With r2SCAN, we obtain for LiAgO2 in C2/m, no. 12 a formation enthalpy of -0.91 eV atom⁻¹.
Calculations on CsKTiF6 in P312 with PBEsol yield a formation enthalpy of -3.27 eV atom⁻¹.
Calculations on Ti3Ru in Immm with RPA@r2SCAN yield a formation enthalpy of -0.37 eV atom⁻¹.
With PET-OMAD-S (machine-learned potential), we obtain for CuCNSe in R3m a formation enthalpy of 0.28 eV atom⁻¹.
Calculations on Cd4MgSe4Te in Imm2, no. 44 with PET-OMat-S (machine-learned potential) yield a formation enthalpy of -0.69 eV atom⁻¹.
With PBEsol, we obtain for In6AlAs7 in R3m a formation enthalpy of -0.22 eV atom⁻¹.
Calculations on InGeS in R-3m, no. 166 with vdW-DF2 yield a formation enthalpy of -0.42 eV atom⁻¹.
Calculations on Sc4P3S in Pm-3m, no. 221 with LDA yield a formation enthalpy of -1.84 eV atom⁻¹.
With MACE-MPA-0 (machine-learned potential), we obtain for Ba3SrSn2S8 in C2, no. 5 a formation enthalpy of -1.42 eV atom⁻¹.
Calculations on HfTiTaPd in P4mm, no. 99 with PBEsol yield a formation enthalpy of -0.33 eV atom⁻¹.
With MACE-MPA-0 (machine-learned potential), we obtain for Pd5Pt in P4/mmm, no. 123 a formation enthalpy of -0.01 eV atom⁻¹.
With r2SCAN+D3(BJ)-ATM+SOC, we obtain for InSc2Al2N5 in Imm2 (remark: doubtful: it includes the strain energy of another functional's geometry) a formation enthalpy of -1.38 eV atom⁻¹.
With PBEsol, we obtain for HfZrTiN3 in P-3m1 a formation enthalpy of -1.88 eV atom⁻¹.
With AM05, we obtain for TaRuFe4 in F-43m, no. 216 (remark: doubtful: it includes the strain energy of another functional's geometry) a formation enthalpy of -0.06 eV atom⁻¹.
Calculations on Ba2CuS3 in Immm, no. 71 with MS-B86bl yield a formation enthalpy of -1.45 eV atom⁻¹.
With PBEsol, we obtain for TaVGa2 in Amm2, no. 38 a formation enthalpy of -0.15 eV atom⁻¹.
With rev-vdW-DF2, we obtain for In4AsPBi2 in I-4 a formation enthalpy of -0.04 eV atom⁻¹.
Calculations on Rh5PtAu2Zn4 in I4/mmm with r2SCAN+SOC yield a formation enthalpy of -0.23 eV atom⁻¹.
Experimentally, HfO2 (phase not stated) has a formation enthalpy of -271.1 kcal/mol (298 K). Calculations on hafnium oxide in Pmn2_1, no. 31 with LDA (remark: doubtful: it includes the strain energy of another functional's geometry) yield a formation enthalpy of -3.86 eV atom⁻¹.
Calculations on SbAlB2P4 in Pm, no. 6 with r2SCAN+SOC yield a formation enthalpy of 0.07 eV atom⁻¹.
With PET-OMAD-S+D3(BJ) (machine-learned potential), we obtain for Br4ICl3 in Imm2, no. 44 a formation enthalpy of -0.40 eV atom⁻¹.
Calculations on KBeSb in P-6m2, no. 187 with RPA@r2SCAN yield a formation enthalpy of -0.37 eV atom⁻¹.
Calculations on Ba2AuAs in Fm-3m, no. 225 with r2SCAN yield a formation enthalpy of -1.15 eV atom⁻¹.
With rVV10, we obtain for Hf3ZrSe8 in P-3m1, no. 164 a formation enthalpy of -1.29 eV atom⁻¹.